Computed values

Within DFT (PBE), NbHfCN (space group P3m1, no. 156) (at the lattice parameters of VNbCN) is found to have a density of states within about 0.2 eV of the Fermi level of 0.182 states/eV per atom, a mean Fermi velocity of 5.208 10⁵ m/s, a Drude plasma energy (mean over directions) of 3.916 eV, a Drude plasma energy (in the basal plane) of 3.390 eV, a Drude plasma energy (along c) of 4.797 eV and a resistivity times mean free path, ρλ (mean over directions) of 19.94 10⁻¹⁶ Ω m². Within DFT (PBEsol), ordered Hf₀.₇₅Zr₀.₂₅ (space group Pmm2, no. 25) (+2.4% biaxial (010) strain at constant perpendicular cell length) is found to have a density of states within about 0.2 eV of the Fermi level of 0.835 states/eV per atom, a mean Fermi velocity of 3.372 10⁵ m/s, an energy relative to the unstrained cell of 18.86 meV/atom and a mean in-plane stress, positive in tension of 5.525 GPa. Within DFT (PBEsol), InAu₂ (space group I4/mmm, no. 139) is found to have a density of states within about 0.2 eV of the Fermi level of 0.325 states/eV per atom, a shear modulus (Hill average) of 18.96 GPa, a Young's modulus (Hill average) of 53.92 GPa, an elastic constant C11 of 115.1 GPa, an elastic constant C12 of 99.16 GPa and an elastic constant C13 of 108.4 GPa. C15 Pt₂Na was studied in r2SCAN meta-GGA, where its density of states within about 0.2 eV of the Fermi level equals 0.365 states/eV per atom. Within r2SCAN+rVV10, In₃Au₃Co₂ (space group P3m1, no. 156) (+3% strain applied along the [0001] axis) is found to have a density of states within about 0.2 eV of the Fermi level of 0.497 states/eV per atom, a spin polarisation near the Fermi level of -22.89 % and a largest spin moment on one atom of 2.044 μB. Si3GeSn2 (space group Imm2) (-1.6% uniaxial strain along [001]) was studied in DFT (PBEsol), where its density of states within about 0.2 eV of the Fermi level equals 0.085 states/eV per atom, its energy relative to the unstrained cell equals 1.490 meV/atom and its uniaxial stress, positive in tension equals -1.189 GPa. Within DFT (PBEsol), YS (space group Fm3̄m, no. 225) (at the lattice parameters of LaS) is found to have a density of states within about 0.2 eV of the Fermi level of 0.561 states/eV per atom and a mean Fermi velocity of 7.291 10⁵ m/s. Fe₂BaP₂ (space group I4/mmm, no. 139) ((100) plane strained biaxially by -3%) was studied in PW91, where its density of states within about 0.2 eV of the Fermi level equals 0.471 states/eV per atom. Within rSCAN, Ag₂I₃ (space group R3̄c, no. 167) (under 4.5 GPa pressure) is found to have a density of states within about 0.2 eV of the Fermi level of 0.901 states/eV per atom. Ni₂BaAs₂ (space group C2/m, no. 12) ((001) plane strained biaxially by +1.6%) was studied in r2SCAN meta-GGA, where its density of states within about 0.2 eV of the Fermi level equals 0.666 states/eV per atom. Within DFT (PBE), Ni₂PdCo₂ (space group R3̄m, no. 166) (under 20 GPa pressure) is found to have a density of states within about 0.2 eV of the Fermi level of 1.116 states/eV per atom, a spin polarisation near the Fermi level of -71.24 % and a largest spin moment on one atom of 1.683 μB. Within DFT-LDA, Cd₃SnSe₂Te₂ (space group Pm, no. 6) (at the lattice parameters of SnGe₃Se₂Te₂) is found to have a density of states within about 0.2 eV of the Fermi level of 0.205 states/eV per atom. Co₂PdPt (space group Pmmm, no. 47) was studied in WC, where its density of states within about 0.2 eV of the Fermi level equals 1.223 states/eV per atom, its mean Fermi velocity equals 2.926 10⁵ m/s, its spin polarisation near the Fermi level equals -70.19 % and its largest spin moment on one atom equals 1.934 μB. CoFeVGe (space group F4̄3m, no. 216) (-0.75% strain applied along the [111] axis) was studied in LAK (remark: doubtful), where its density of states within about 0.2 eV of the Fermi level equals 0.337 states/eV per atom, its mean Fermi velocity equals 2.270 10⁵ m/s, its spin polarisation near the Fermi level equals 22.99 % and its largest spin moment on one atom equals 1.572 μB. Within r2SCAN meta-GGA, AlMn₂Y₂Sb (space group Amm2, no. 38) is found to have a density of states within about 0.2 eV of the Fermi level of 0.477 states/eV per atom, a spin polarisation near the Fermi level of -13.05 % and a largest spin moment on one atom of 3.901 μB. Within WC, Pb₃GeSn₂ (space group P3m1, no. 156) is found to have a density of states within about 0.2 eV of the Fermi level of 0.193 states/eV per atom.